When slip by 1/2[110] on (001) in BeSe (space group F-43m) (between atomic planes 1.29 Å apart) is calculated with HSE06 on r²SCAN geometries (remark: not checked against measurements), the unstable stacking fault energy γ_usf with relaxation only normal to the slip plane is 2886 mJ/m². We ran r2SCAN on slip by 1/6[11-2] on (111) in Rh (space group Fm-3m) (beside an intrinsic fault, as in twinning) (remark: not checked against measurements) and found that its unstable SFE with respect to the perfect crystal, out-of-plane relaxation only is 648 mJ/m², its position of the unstable stacking fault as a fraction of the slip vector (normal relaxation only) is 0.5, its τ_max (relaxed only along the normal) is 8.20 GPa and its generalised planar fault energy at full slip, measured from the fault-free crystal, with relaxation restricted to the normal direction is 235 mJ/m². When slip by 1/2[1-10] on (111) in CdTe (space group F-43m) (in the shuffle set, with 2×10²⁰ free electrons per cm³) is calculated with HSE06 on r²SCAN geometries (remark: not checked against measurements), the unstable stacking energy, atoms relaxed laterally as well as along the fault normal is 430 mJ/m². We ran r2SCAN on slip by 1/6[112̄] on the (111) plane in GaSb (space group F4̄3m, #216) (glide-set plane neighbouring an intrinsic fault, as for twin growth) (remark: not checked against measurements) and found that its unstable SFE with respect to the perfect crystal, out-of-plane relaxation only is 1136 mJ/m², its position of the unstable stacking fault as a fraction of the slip vector (normal relaxation only) is 0.5, its τ_max (relaxed only along the normal) is 14.77 GPa and its generalised planar fault energy at full slip, measured from the fault-free crystal, with relaxation restricted to the normal direction is 48.9 mJ/m². We ran r2SCAN on slip by [100] on (010) in ZrSi2 (space group Cmcm) (between atomic planes 1.54 Å apart, axes c < a < b) (remark: not checked against measurements; this method probably overstates the magnetism) and found that its unstable stacking fault energy γ_usf with relaxation only normal to the slip plane is 2224 mJ/m², its position of the unstable stacking fault as a fraction of the slip vector (normal relaxation only) is 0.5 and its τ_max (relaxed only along the normal) is 23.77 GPa. We ran RPBE on r²SCAN geometries on slip by 1/3[1̄21̄0] on the (101̄0) plane in Zr (space group P6₃/mmc, #194) (remark: not checked against measurements) and found that its unstable stacking fault energy γ_usf with relaxation only normal to the slip plane is 225 mJ/m². We ran r2SCAN on [101̄](010) slip in TiSi₂ (space group Cmcm, #63) (interplanar spacing 1.58 Å at the slip plane, lattice parameters a < c < b) (remark: not checked against measurements) and found that its unstable stacking energy, atoms relaxed laterally as well as along the fault normal is 1794 mJ/m² and its position of the unstable stacking fault as a fraction of the slip vector (normal and lateral relaxation) is 0.75. When slip by 1/2[1-10] on (111) in ZnTe (space group F-43m) (in the shuffle set, with 10×10²⁰ free electrons per cm³) is calculated with r2SCAN (remark: not checked against measurements), the unstable stacking energy, atoms relaxed laterally as well as along the fault normal is 404 mJ/m² and the position of the unstable stacking fault as a fraction of the slip vector (normal and lateral relaxation) is 0.5.